crystal  space group  method  remark  energy of formation [eV/atom]
Sr5Bi2OSe  #123  PBEsol  -  -1.6
Fe6GaGe  #187  SevenNet-l3i5 (machine-learned potential)  -  -0.2
Ta2CoAl3  #194  MACE-MPA-0 (machine-learned potential)  -  -0.4
HfFeRhTl  F-43m  RPA@r²SCAN  -  -0.2
Mn2Ir3Zn  #123  OFR2  not the ground state; doubtful: it relaxed to a cell whose proportions differ from the given one's by over 8%  -0.2
AgPb2As3  #9  WC  doubtful: it includes the strain energy of another functional's geometry  0.2
ZrNI  #129  SevenNet-0 (machine-learned potential)  doubtful: it includes the strain energy of another functional's geometry  -1.4
Pt5Au  #123  LDA  -  0.0
ZrIrCo4  #216  BLYP  doubtful: it includes the strain energy of another functional's geometry  -0.2
CoAgNi5  #160  PBEsol  -  0.1
RbScI4O12  #5  LDA  doubtful: it includes the strain energy of another functional's geometry  -1.0
Cr3Au  Cmmm  RPA@r²SCAN  not the ground state; doubtful  0.3